- α-gallium(III) nitride, O-Be pair (O_N–Be_Ga), charge 0: r2SCAN (remark: such values missed their lab check, which had only other elements) initial-state Ga 2p binding-energy shift from the perfect crystal (mean over 2 atoms 2.5 Å from the defect's centre) 0.28 eV, initial-state Ga 2p binding-energy shift from the perfect crystal (one atom 2.6 Å from the defect's centre) 0.27 eV, initial-state Ga 2p binding-energy shift from the perfect crystal (one atom 3.2 Å from the defect's centre) -0.06 eV, initial-state Ga 2p binding-energy shift from the perfect crystal (mean over 3 atoms 3.9 Å from the defect's centre) -0.07 eV